| compound | symmetry | case | functional | result |
|---|---|---|---|---|
| Ga5AlSb6 | Pmm2 | Pb substituting for Al, 1 in 4 | r2SCAN | cell parameter a 4.361 Å; b-axis length 13.15 Å; cell parameter along the c axis 6.171 Å; relative change in volume per atom 1.970 % |
| Cu2SnTe3 | Cm | As substituting for Sn, 1 in 5 | r2SCAN | cell parameter a 7.480 Å; b-axis length 12.91 Å; cell parameter along the c axis 4.356 Å; ⟨dNN⟩ (dopant site, 4-fold coordination) 2.797 Å; relative change in volume per atom -0.716 % |
| TiPt3 | I4/mmm, No. 139 | - | r2SCAN | cell parameter a 3.899 Å; cell parameter along the c axis 7.953 Å; ρ_calc 17.39 g cm⁻³; ⟨dNN⟩ 2.757 Å; shortest interatomic contact 2.757 Å |
| Zr4GaSnC2 | P-6m2, No. 187 | - | r2SCAN | cell parameter a 3.356 Å; cell parameter along the c axis 14.38 Å |
| TaRuCoZn | F-43m, No. 216 | - | r2SCAN | cell parameter a 6.010 Å |
| Sr2ZrAlO6 | Fm-3m, No. 225 | W on the Zr site, 1/4 substitution | r2SCAN | cell parameter a 7.882 Å; ⟨dNN⟩ (dopant site, 6-fold coordination) 1.922 Å; relative change in volume per atom -1.860 % |
| titanium orthosilicate | F-43m, No. 216 | - | r2SCAN | cell parameter a 7.893 Å |
| Ca3Pd2 | P4/mbm, No. 127 | - | r2SCAN | cell parameter a 7.787 Å; cell parameter along the c axis 4.158 Å |
| Sc2Cu2In | P4/mbm, No. 127 | Pt on the Cu site, 1/12 substitution | r2SCAN | cell parameter a 7.263 Å; cell parameter along the c axis 3.413 Å; ⟨dNN⟩ (dopant site, 9-fold coordination) 2.759 Å; relative change in volume per atom 0.495 % |
| trirutile magnesium tantalate | - | Si on the O site (site 1 of 2), 1/24 substitution | HSE06 | cell parameter a 4.772 Å; cell parameter along the c axis 9.305 Å; ⟨dNN⟩ (dopant site, 3-fold coordination) 2.241 Å; relative change in volume per atom 3.330 % |
| YScPt2 | P2_1/m, No. 11 | - | r2SCAN | cell parameter a 5.736 Å; b-axis length 4.523 Å; cell parameter along the c axis 6.573 Å |
| Ni5Cu2Ga | I4/mmm, No. 139 | - | r2SCAN | cell parameter a 3.583 Å; cell parameter along the c axis 13.71 Å |